According to ωB97X-D3(BJ), an intermediate of the gas-phase ligand exchange AlH(CH3)2 + Al(C2H5)3 → Al(C2H5)(CH3)2 + AlH(C2H5)2 (singlet, with both the old and the new bonds) has a Al-H distance (bond that the reaction breaks) of 1.72 Å, a Al-H Mayer bond order (bond that the reaction breaks) of 0.47, a Al-C distance (bond that the reaction breaks) of 2.14 Å, a Al-C Mayer bond order (bond that the reaction breaks) of 0.57, a Al-C distance (bond that the reaction forms) of 2.16 Å and a Al-C Mayer bond order (bond that the reaction forms) of 0.53.
According to PBEsol + Boltzmann transport with a constant mean free path, Mo$_3$B$_2$ in P4/mbm (r2SCAN structure) (remark: the same calculation in r2SCAN missed its lab check) has an ordinary weak-field Hall coefficient at 295 K (negative if electron-like) (field along a) of -1.36 ×10⁻¹⁰ m³/C, an ordinary weak-field Hall coefficient at 295 K (negative if electron-like) (field along c) of -0.966 ×10⁻¹⁰ m³/C and an ordinary weak-field Hall coefficient at 295 K (negative if electron-like) (averaged over directions) of -1.23 ×10⁻¹⁰ m³/C.
At the optB88-vdW//rev-vdW-DF2 level, cyclo[CH(SiCl$_3$)CHCHCHCH]/NiSi$_2$(111) adsorption system (Si-terminated surface) (remark: the same calculation in rev-vdW-DF2 missed its lab check) shows an adsorption energy (negative if bound) of -1.57 eV and a formation energy (against HCl(g), SiH4(g), CH4(g) and H2(g)) of 1.74 eV.
At the r2SCAN+rVV10 level, monoclinic Hf$_{0.5}$Zr$_{0.5}$O$_2$, space group P21/c, with Si substituted on 6.25% of the cation sublattice (clamped to the polar phase's (111) plane at +3% biaxial strain, in its own lowest orientation, one quasi-random Hf15Zr15Si2O64 cell) shows an effective coordination number of O of 3.1 and a mean bond length of O of 2.089 Å.
At the LAK on r2SCAN geometries level, an O atom (bonded to 2 Ga and 1 Zn at 1.80 to 2.03 Å) in a-InGaZnO$_4$ (low density, 4.75 g/cc) (defect-free, quenched sample 6) (remark: such values missed their lab check; a learned potential made the glass; the sign means little, as η is near 1) shows a quadrupole coupling C_Q of ¹⁷O of 3.64 MHz.
At the r2SCAN+rVV10 level, tetragonal (P42/nmc) HfO2 with Mg on 3.12% of the cation sites and compensating vacancies on 1.56% of the O sites (clamped to the polar phase's (001) plane at -2% biaxial strain, in its own lowest orientation, one quasi-random Hf31MgO63 cell) (remark: not checked against measurements; the cell is held, and may deform if free) shows a mean optical permittivity of 4.69.
According to ωB97X-D3(BJ), gaseous ZrF4(OH2) (name: aquatetrafluorozirconium) has a zero-point energy of 0.901 eV, a lowest harmonic wavenumber of 85 cm-1 and a highest harmonic wavenumber of 3921 cm-1.
According to r2SCAN+rVV10, rhenium atom replacing selenium in a free-standing 2H-WSe$_2$ monolayer (remark: such values missed their lab check) has a transition level above valence band (+1/0) of -0.02 eV, a transition level below conduction band (+1/0) of 1.73 eV, a transition level relative to the vacuum level (+1/0) of -5.37 eV, a transition level above valence band (0/-1) of 1.54 eV, a transition level below conduction band (0/-1) of 0.16 eV and a transition level relative to the vacuum level (0/-1) of -3.80 eV.
According to CCSD(T)//ωB97X-D3(BJ), gas-phase Ti(NH$_2$)⁺ production via e⁻ + Ti(NH$_2$)$_2$ → Ti(NH$_2$)⁺ + NH$_2$ + 2e⁻ (remark: not checked against measurements) has a thermochemical threshold energy at 0 K of 10.49 eV.
At the r2SCAN+rVV10 level, the band of the antisymmetric C-H stretch of CH3 bonded to C (2 modes per cell) at the reacting site after the step Si-H* + Hf(NEtMe)4 → Si-NEtMe* + HfH(NEtMe)3 on Si(100)-(2×1), with one H on each dimer atom (1.2 nm² cell) (remark: the product may have lower forms) shows a harmonic wavenumber of the band's lowest mode of 3095 cm-1 and a harmonic wavenumber of the band's highest mode of 3101 cm-1.
At the DD-PBE0 level, substitutional N on the O site in amorphous In-Zn-O (In:Zn = 1:5) (at an O site originally bonded to Zn at 1.98 Å, Zn at 2.01 Å, In at 2.16 Å, In at 2.23 Å, Fermi level at the conduction band minimum, against ½N2 and ½O2) (remark: a learned potential made the glass; not checked against measurements, and a related check on crystals missed; one site in one model) shows a formation energy (charge +1) of 5.75 eV and a formation energy (charge -1) of 3.69 eV.
At the r2SCAN with semicore states level, an O atom (bonded to 1 In and 2 Ga at 1.80 to 2.20 Å) in amorphous InGaZnO_x (In/Ga/Zn molar ratio 2/1/1) (defect-free, quenched sample 5) (remark: such values missed their lab check; a learned potential made the glass) shows a quadrupole coupling C_Q of ¹⁷O of 5.10 MHz.
According to harmonic transition-state theory on optB88-vdW//rev-vdW-DF2, the reaction hfac* + O* → CF3C(O)CC(CF3)O* + OH* on Ir(111) (hfac: hexafluoroacetylacetonate) (remark: the same calculation in rev-vdW-DF2 missed its lab check on barriers) has a log10 of the forward rate constant in s⁻¹ (200 °C, per site at unit coverages) of 2.4, a log10 of the forward rate constant in s⁻¹ (300 °C, per site at unit coverages) of 4.3, a log10 of the forward rate constant in s⁻¹ (400 °C, per site at unit coverages) of 5.7 and a log10 of the backward rate constant in s⁻¹ (300 °C, per site at unit coverages) of 4.9.
At the ωB97M-V/SMD//B3LYP-D4 level, aqueous Si(CH3)2(OH)-OH (before any attack on the bond shown by the dash) shows a Si-O Wiberg bond order (bond to the leaving group) of 0.74, an intrinsic atomic orbital charge on the central Si of 1.74 e, an intrinsic atomic orbital charge on the leaving O of -0.92 e, a HOMO energy of -10.526 eV and a LUMO energy (may be a diffuse state) of 0.818 eV.
At the r2SCAN level, $\mathrm{V_{Cu}}$-mediated $\mathrm{Ga_{Cu}}$ diffusion in Cu (path: the lowest for long-range travel) (remark: a rival form or path lies close; the same calculation in PBEsol missed its lab check) shows a lowest principal value of the saddle's elastic dipole less the ground state's orientation average (positive if it expands the crystal) of -0.5 eV, a middle principal value of the saddle's elastic dipole less the ground state's orientation average (positive if it expands the crystal) of 0.1 eV and a highest principal value of the saddle's elastic dipole less the ground state's orientation average (positive if it expands the crystal) of 5.7 eV.
According to ωB97X-D3(BJ), gaseous GeH3(OH)⁺ (doublet, cation of: hydroxygermane) has a highest Hirshfeld spin population on one lone H on the central Ge of 0.24 and a Hirshfeld spin population on the hydroxo ligand of 0.60.